DFT results

Compound & System & Functional & Remark & ²⁹Si Fermi contact term [MHz] & ²⁹Si dipolar hyperfine coupling T (A∥ = a_iso + 2T) [MHz] \\
\hline
diamond cubic silicon & substitutional Fe dopant (Fe_Si), charge +1, spin 3/2, about Cs symmetry, nucleus: Si with 3 Si at 2.33 to 2.37 Å and 1 Fe at 2.36 Å, 2.36 Å from the atom with the most spin & r²SCAN on HSE06 geometries & not fully relaxed; another electronic state than HSE06's; may be spin-contaminated; sensitive to the k-mesh; the isotropic part lacks core polarization & -5.00 & -4.93 \\
3C-silicon carbide & N–vacancy complex (N_C–Vac_C), 3C polytype, charge 0, spin 1/2, about Cs symmetry, nucleus: Si with 4 C at 1.88 to 1.89 Å, 3.05 Å from the atom with the most spin, mean of 2 alike & DD-PBE0 on HSE06 geometries & the isotropic part lacks core polarization & -9.40 & -1.37 \\